Calculated properties

* Al (Fm-3m), hydrogen interstitial at the 60-degree dislocation with a 1/2⟨110⟩ Burgers vector, Burgers vector 1/2⟨110⟩, line along ⟨110⟩, glide plane (111), one defect per 8.5 Å of line: DFT-PBEsol (remark: the same calculation in r2SCAN missed its lab check) segregation energy to the dislocation, sign chosen so that positive means attraction 0.18 eV
* Ge (Fd-3m), Ge interstitial at the 90° Shockley partial dislocation, Burgers vector 1/6⟨112⟩, line along ⟨110⟩, glide plane (111), core structure: glide set, with the double-period reconstruction, one defect per 16.1 Å of line: HSE06 on r2SCAN geometries (remark: the same calculation in r2SCAN missed its lab check in Si; an electronic state is unsure) Eb to the dislocation (q = 0, Eb > 0 attractive) 2.06 eV
* SiC (P63mc), Ti on Si's site at the C core of the Frank partial of vacancy type, 4H polytype, Burgers vector 1/4[0001], line along ⟨11-20⟩, fault plane (0001), lowest core structure found, one defect per 12.3 Å of line: DFT-r2SCAN (remark: this method missed its lab check in Si) Eb to the dislocation (q = 0, Eb > 0 attractive) 1.79 eV
* Si (Fd-3m), V dopant at an Si lattice site, 1/2⟨110⟩{001} Lomer edge dislocation,, Burgers vector 1/2⟨110⟩, line along ⟨110⟩, glide plane (001), core structure: 5/7 ring, one defect per 15.4 Å of line: dielectric-dependent r2SCAN hybrid on r2SCAN geometries (remark: the same calculation in r2SCAN missed its lab check; the crystal between the cell's cores is strongly sheared) Eb to the dislocation (q = -1, Eb > 0 attractive) 1.24 eV
* Ir (Fm-3m), Pt solute substituting for Ir at the 60° dislocation with Burgers vector 1/2⟨110⟩, Burgers vector 1/2⟨110⟩, line along ⟨110⟩, glide plane (111), one defect per 8.1 Å of line: RPBE on PBEsol geometries (remark: the same calculation in r2SCAN missed its lab check in other metals) segregation energy to the dislocation, sign chosen so that positive means attraction 0.31 eV
* GaN (P63mc), Ga vacancy at the threading edge (a-type) dislocation, Burgers vector 1/3⟨11-20⟩, line along [0001], glide plane (1-100), core structure: 5/7 ring, one defect per 10.4 Å of line: dielectric-dependent r2SCAN hybrid on r2SCAN geometries (remark: the same calculation in r2SCAN missed its lab check in Si) binding energy to the dislocation, positive if they attract, Fermi level 51% of the way up the gap, charge +1 at the core and -1 in the bulk 5.22 eV
* Ru (P63/mmc), Ga on Ru's site at the prismatic ⟨a⟩ edge dislocation, Burgers vector 1/3⟨11-20⟩, line along [0001], glide plane (1-100), one defect per 8.5 Å of line: DFT-PBEsol (remark: the same calculation in r2SCAN missed its lab check in other metals) segregation energy to the dislocation, sign chosen so that positive means attraction 1.13 eV
* GaAs (F-43m), Te on As's site at the Ga core of the 30° Shockley partial, Burgers vector 1/6⟨112⟩, line along ⟨110⟩, glide plane (111), core structure: glide set, with its core atoms paired along the line, one defect per 16.0 Å of line: HSE06 on r2SCAN geometries (remark: the same calculation in r2SCAN missed its lab check in Si; includes the potential of a charged line, which depends on the cell) defect–dislocation interaction energy, attraction counted as positive, Fermi energy 0.42 eV above the valence band edge 0.42 eV, defect–dislocation interaction energy, attraction counted as positive, Fermi energy 1.27 eV above the valence band edge 0.42 eV
* Mo (Im-3m), Rh_Mo at the 71° mixed 1/2⟨111⟩ dislocation, Burgers vector 1/2⟨111⟩, line along ⟨111⟩, glide plane (110), one defect per 8.1 Å of line: RPBE on PBEsol geometries (remark: the same calculation in r2SCAN missed its lab check in other metals) segregation energy to the dislocation, sign chosen so that positive means attraction 0.85 eV
* W (Im-3m), boron interstitial at an edge dislocation with Burgers vector b = 1/2⟨111⟩, Burgers vector 1/2⟨111⟩, line along ⟨112⟩, glide plane (110), one defect per 7.7 Å of line: DFT-PBEsol (remark: the same calculation in r2SCAN missed its lab check) segregation energy to the dislocation, sign chosen so that positive means attraction 2.81 eV
* Ta (Im-3m), Si on Ta's site at the 1/2⟨111⟩ edge dislocation, Burgers vector 1/2⟨111⟩, line along ⟨112⟩, glide plane (110), one defect per 8.0 Å of line: DFT-PBEsol (remark: the same calculation in r2SCAN missed its lab check) segregation energy to the dislocation, sign chosen so that positive means attraction 1.02 eV
* Rh (Fm-3m), Ga on Rh's site at the 1/2⟨110⟩ edge dislocation, Burgers vector 1/2⟨110⟩, line along ⟨112⟩, glide plane (111), one defect per 9.3 Å of line: DFT-PBEsol (remark: the same calculation in r2SCAN missed its lab check in other metals) segregation energy to the dislocation, sign chosen so that positive means attraction 0.34 eV
* Cu (Fm-3m), Nb_Cu at the 1/2⟨110⟩ edge dislocation, Burgers vector 1/2⟨110⟩, line along ⟨112⟩, glide plane (111), one defect per 8.7 Å of line: RPBE on PBEsol geometries (remark: the same calculation in r2SCAN missed its lab check) segregation energy to the dislocation, sign chosen so that positive means attraction 0.23 eV